Within r2SCAN+rVV10, Rb2Ni2PtSe4 in Fmmm is found to have an electron m* (∥ a) of 0.99 m₀, an electron effective mass along the c axis of 1.1 m₀ and a b-axis electron effective mass of 2.2 m₀.